DFT results

Calculations on Be on W's site in 2H-WSe2 [P63/mmc] with DD-RSH-CAM yield a d_NN(Be–Se) at q = -1 of 2.14 Å and an off-center displacement of Be (charge state -1) of 0.77 Å.